| crystal | space group | functional | remark | result |
|---|---|---|---|---|
| Im-3m Li(111) on Fm-3m Ir(111), fit 2 | - | r²SCAN+rVV10 | - | work of separation 3.29 J/m²; shortest interatomic distance across the interface 2.55 Å; work function of Li minus that of Ir -2.72 eV |
| Au(100) deposited on monoclinic ZrO2(11-1), coincidence cell 2 | - | r²SCAN+rVV10 | - | shortest interatomic distance across the interface 2.19 Å; interface dipole potential 0.499 eV |
| P212121 BaGeO3(001) on P42/mnm TiO2(101), fit 2 | - | r²SCAN+rVV10 | - | work of separation 1.18 J/m²; shortest interatomic distance across the interface 2.06 Å; interface dipole potential -2.57 eV |
| TbTe(100) deposited on TiN(100), coincidence cell 2 | - | r²SCAN+rVV10 | - | work of separation 0.610 J/m²; shortest interatomic distance across the interface 2.70 Å; work function of TbTe minus that of TiN 0.605 eV |
| Pd(100)/single-layer Bi2Se3 junction | - | r²SCAN+rVV10 | the sheet didn't stay whole | unrelaxed separation energy per unit area 1.93 J/m²; sheet-to-surface distance 2.01 Å; WF of the contact 5.13 eV; vacuum level shift on adding the 2D layer -0.157 eV |
| rock-salt CaO | Fm-3m | DFT-r2SCAN | - | net magnetization 0.00 Bohr magnetons per atom |
| Ga0.25In0.75As/Al0.375In0.625As heterostructure grown on InAs(001) | - | HSE06 + spin-orbit coupling | - | conduction band lineup (Al0.375In0.625As measured from Ga0.25In0.75As) 0.467 eV; valence band lineup (Ga0.25In0.75As measured from Al0.375In0.625As) 0.152 eV; calculated energy gap of Ga0.25In0.75As 0.226 eV; calculated energy gap of Al0.375In0.625As 0.845 eV |
| Sc4AlN3 | P63/mmc | DFT-r2SCAN | - | bulk modulus K 147 GPa |
| Fm-3m HfB12(110) on Fd-3m Y2Ti2O7(110) | - | r²SCAN+rVV10 | this method failed a lab check: work of separation | work of separation 1.89 J/m² |
| Ge(100) on top of LiO(10-12), coincidence cell 2 | - | r²SCAN+rVV10 with HSE06 band edges | - | valence band lineup (Ge measured from LiO) 1.46 eV; conduction band lineup (Ge measured from LiO) -2.24 eV |
| β-W(111) deposited on PdTe2(0001) | - | r²SCAN+rVV10 | - | work of separation 3.21 J/m²; shortest interatomic distance across the interface 2.65 Å; work function of W minus that of PdTe2 -0.341 eV |
| Sr2NBr(10-11) on top of Si(100) | - | r²SCAN+rVV10 with HSE06 band edges | - | valence band lineup (Sr2NBr measured from Si) -0.886 eV; conduction band lineup (Sr2NBr measured from Si) 0.877 eV |